DFT results

PBEsol ΔSCF on r2SCAN+rVV10 geometries gives a surface O atom (bonded to 3 Hf, and to Hf of the adsorbate; 1.1 Å below the adsorbate-free surface's top heavy atom) beside intact adsorbed Hf(OtBu)4 on hydroxylated monoclinic HfO2(-111) surface (2.3 terminal OH/nm², 2.3 bridging OH/nm²) (θ = 0.57 nm⁻²) (remark: its lab check passed, but had no case like this) a core-level O 1s binding energy (from the vacuum level of the adsorbate-free surface, calibrated to one measured line) of 535.25 eV and a core-level O 1s binding-energy shift (relative to the substrate's own line) of -0.09 eV.